Computed values

formula	symmetry	case	functional	remark	result
TaWMo2	Imm2	neutral W-on-Mo antisite (next to 2 Mo, 4 Ta and 2 W), 36-atom cell, from the pure elements	HSE06	doubtful: it includes the strain energy of another functional's geometry	formation energy 0.13 eV
calcite BLuO$_3$	R$\bar{3}$c, #167	-	HSE06+BSE	doubtful	binding energy of the lowest direct exciton 1.275 eV; energy of the lowest bright exciton 6.149 eV; refractive index at 589 nm with excitons 1.882
Cr-Ni compound Cr$_8$Ni	C2/m, #12	-	r2SCAN	-	volume 11.2 Å³/atom
AsP	R$\bar{3}$m, #166	nanosheet, 1-layer-thick film	PBEsol+D3	doubtful	ionization energy 5.55 eV
PoY	Fm$\bar{3}$m, #225	(001) facet, 6.2 Å thick	LDA	doubtful: it includes the strain energy of another functional's geometry	surface energy 0.38 J/m2
Ti3Ru4Al	I4/mmm	(100) surface, 4.3 Å film	r2SCAN+D3(BJ)-ATM	-	density of states within about 0.2 eV of the Fermi level 0.827 states/eV per atom
Y3Pd8Au	Cm	Ag substituting for Pd (site 4 of 4), 1 in 24	AM05	doubtful: the cells may differ in a second way, such as a distortion that only some of them made, so their differences needn't come from the stated change	density of states within about 0.4 eV of the Fermi level 0.484 states/eV per atom
LiAuS$_2$ (lithium gold sulfide)	C2/m, #12	(100) facet, 16.8 Å thick	HSE06	doubtful: two programs disagree under PBEsol	calculated smallest direct gap 1.953 eV